Calculated properties

[r2SCAN on r2SCAN+rVV10 geometries] amorphous Ta2O5 with 4.7 OH per nm², adsorbed product of the step O-H* + AlCl3 → O-AlCl2* + HCl, coverage 0.79 per nm² (remark: one small patch, and a learned potential made the glass; the surface is metastable, as it has a lower form; the product may have lower forms): change in vacuum level on adsorption (after minus before) = 1.27 eV
[DFT (r2SCAN)] TiSi2 [No. 70], free-standing 2.98 nm thick (001) film, axes chosen so that a < b < c, 14-atomic-layer slab, ordered hydrogen overlayer on the upper surface, coverage 5.1 atoms nm⁻², 300 K, current in the [100] direction (remark: not checked against measurements): width-normalized ballistic conductance = 20.7 G₀/nm, Sharvin conductance per unit area = 0.538 ×10¹⁵ S/m², ratio of ballistic conductance per cross-sectional area to that of the bulk = 0.804, conductivity normalised by its bulk value at the same constant τ = 0.638, ballistic conductance normalized to the clean-film value in the same crystallographic direction = 0.988